an O vacancy near the interface of amorphous HfO2 on amorphous InGa3Zn2O8, 5.8 Å into the amorphous HfO2 from interface 1, at a site bonded to 4 Hf | hybrid DFT (HSE06) (remark: one site in one model; shallow levels aren't counted; a lower structure may be missing) | stable charge across the gap of amorphous InGa3Zn2O8 2 e
V_O near the a-Al2O3/a-InGa3Zn2O8 interface, distance to interface 2 = 2.8 Å, in a-InGa3Zn2O8, nearest neighbors 3 × Ga, 1 × Zn | hybrid DFT (HSE06) (remark: one site in one model; shallow levels aren't counted; a lower structure may be missing) | stable charge across the gap of amorphous InGa3Zn2O8 2 e